Computed values

[WC] BaSr2O3 (Immm): formation enthalpy = -2.81 eV atom⁻¹
[MACE-MPA-0+D3(BJ) (machine-learned potential)] W₂Ta₂O₁₁ (R3̄m, No. 166) (remark: without LO-TO splitting): maximum zone-center phonon frequency (no LO-TO splitting) = 989 1/cm
[DFT-LDA] stannite SnCdAg₂S₄ (remark: doubtful: the gap is so narrow that the bands may be crossed or inverted): calculated minimum direct band gap = 0.057 eV
[r2SCAN0] CaAg2SnSe4 (I-4): calculated energy band gap = 2.28 eV
[optB88-vdW] SnGaAuPd₂ (P3m1, No. 156): electronic density of states near the Fermi level (within about 0.2 eV) = 0.486 states/eV per atom
[PET-OMAD-S (machine-learned potential)] SnZnPb₃Te₅ (R3m, No. 160): average volume per atom = 30.6 Å³/atom
[DFT (PBEsol)] Cd₅S₂SeTe₂ (R3m, No. 160) (remark: without LO-TO splitting): maximum zone-center phonon frequency (no LO-TO splitting) = 282 1/cm
[DFT (r2SCAN)] BaRbF₃ (R3c, No. 161) (remark: without LO-TO splitting): maximum zone-center phonon frequency (no LO-TO splitting) = 360 1/cm